crystal & symmetry & theory & remark & energy of mixing from Ba2PbO4 and Cd2PbO4 in the I4/mmm structure [meV/atom] \\
\hline
BaCdPbO4 & I4mm & MS2 & doubtful: it includes the strain energy of another functional's geometry & 35.75 \\